DFT results

## C15 Ni₂Yb
the free ion's multiplets results
effective paramagnetic moment μ_eff of the isolated f-electron ion at room temperature: 4.5 Bohr magnetons